Simulation summary

When Cmcm TiSi2(021) on Fm-3m CdF2(110) is calculated with r2SCAN+rVV10 (remark: this method failed a lab check: work of separation), the work of separation is 1.06 J/m². When rutile-type ruthenium dioxide (100) grown on hexagonal vanadium aluminum carbide (0001), coincidence cell 2 is calculated with r2SCAN+rVV10, the work of separation is 5.53 J/m², the shortest interatomic distance across the interface is 1.93 angstrom and the work function of RuO2 minus that of V2AlC is 0.880 eV. When Fm-3m NaF(100) on Fd-3m Y2Ti2O7(100) is calculated with r2SCAN+rVV10, the work of separation is 0.444 J/m², the shortest interatomic distance across the interface is 2.12 angstrom and the interface dipole is -1.47 eV. We ran r2SCAN+rVV10 on orthorhombic disilicon dinitride oxide (110) grown on cubic carbon(100) and found that its work of separation is 3.45 J/m², its shortest interatomic distance across the interface is 1.49 angstrom and its interface dipole is -0.491 eV. When tetragonal dihafnium silicide (211) grown on cubic calcium sulfide (100), coincidence cell 2 is calculated with r2SCAN+rVV10 (remark: this method failed a lab check: work of separation), the work of separation is 1.01 J/m². We ran r2SCAN+rVV10 on cubic V3Sn(111) grown on trigonal CaO2H2(0001) (remark: this method failed a lab check: work of separation) and found that its work of separation is 1.45 J/m². We ran r2SCAN+rVV10 on cubic calcium sulfide (100) grown on rhombohedral strontium nitride iodide (0001) and found that its work of separation is 0.205 J/m², its shortest interatomic distance across the interface is 3.33 angstrom and its interface dipole is 0.217 eV. When face-centered cubic platinum(100) grown on cubic ZrRu(110), coincidence cell 3 is calculated with r2SCAN+rVV10, the work of separation is 5.60 J/m², the shortest interatomic distance across the interface is 2.62 angstrom and the work function of Pt minus that of ZrRu is 1.55 eV.